## Ni5Pt6Mo (Cmmm)
DFT-HSE06 results
density of states within about 0.4 eV of the Fermi energy: 0.428 states/eV per atom
spin polarisation in the vicinity of the Fermi level: -14.80 %
largest on-site spin moment: 1.054 Bohr magnetons

## Zn2SrCs2Se4(010) surface (C2/m), 8.5 Å slab
WC results
ionisation energy: 3.79 eV

## In5Y4Sr (P4/mmm)
mBEEF results
density of states within about 0.2 eV of the Fermi energy: 0.550 states/eV per atom

## Cs2SiH2F4(010) surface (C2/m), 8.8 Å slab
N12-SX results
ionisation energy: 6.67 eV

## AlRbS2 (Ama2)
OFR2 results
calculated largest Eg near the Fermi energy: 3.234 eV
calculated HOMO-LUMO gap: 3.234 eV

## AlB2N3 (Pm)
TASK results
calculated largest Eg near the Fermi energy: 4.428 eV
calculated HOMO-LUMO gap: 4.428 eV

## Co4Ni (I4/m), (110) surface, 11.6 Å film
DFT-r2SCAN results
remark: doubtful: it includes the strain energy of another functional's geometry
E_surf: 2.71 J/m2

## Rh3Al (I4/mmm), (100) surface, 3.8 Å film
DFT-PBEsol results
workfunction: 4.96 eV